MgPb3S2Se2 in R-3m, No. 166, constrained to the Pb3CdS2Se2 lattice by HSE06 hybrid DFT -> calculated bandgap energy 0.86 eV
Mg3RbCs2H9 in R-3m, No. 166, -2% [11-20] uniaxial strain by GGA-PBEsol -> average volume per atom 15.4 Å³ per atom